C10H20CaN2O8S2 [P-1], (011) surface, ending in O over 2 H / r²SCAN+rVV10 / cleavage energy E_cl 31.3 meV/Å² / occupied surface-state energy referenced to the valence band top 0.29 eV / E_CBM − E_SS (lowest unoccupied surface state) 0.23 eV / directionally averaged tensile surface stress 0.2 N/m
CuGaSnS4 [I-4, No. 82], (110) surface plane, a half layer of GaS2 termination above CuSnS2 / r2SCAN / workfunction 5.96 eV
Ba4Nb2O9 [P63/m, No. 176], Tm at the Ba position, Wyckoff position 4f (1/3, 2/3, 0.14) / HSE06 (remark: 4f levels left out) / (+1/0) CTL above the VBM 4.23 eV / (+1/0) CTL below the CBM 0.93 eV / (0/−1) CTL above the VBM 4.45 eV / (0/−1) CTL below the CBM 0.71 eV
InGaZnO4 [P2/m], Sn on Ga's site next to a vacancy of In, an ordered alloy / r2SCAN (remark: Sn_Ga–v_In(-1) can rearrange into a lower defect; Sn_Ga–v_In(-2) can rearrange into a lower defect; Sn_Ga–v_In can rearrange into a lower defect) / (−1/−2) CTL above the VBM 0.46 eV
Sr4(CN2)N2 [Pnma, No. 62], (001) surface plane, Sr termination above Sr and N / r2SCAN / surface energy 0.56 J/m²
w-AlN, vacancy–B complex (Va_{N}–B_{Al}) / HSE06 (remark: B_Al–v_N(-3) can rearrange into a lower defect; B_Al–v_N can rearrange into a lower defect) / total magnetic moment in charge state -3 0 Bohr magnetons
NbO(PO4) [Pna21, No. 33], neutral vacant P site, P-rich conditions / r2SCAN / defect formation enthalpy ΔH_f 11.87 eV
2H-SnS2 [P-3m1], S vacancy, in the growth that favours it most / r²SCAN+rVV10 with HSE06 band edges (remark: further charges may be stable) / energy of defect formation with the Fermi level at the gap centre 1.03 eV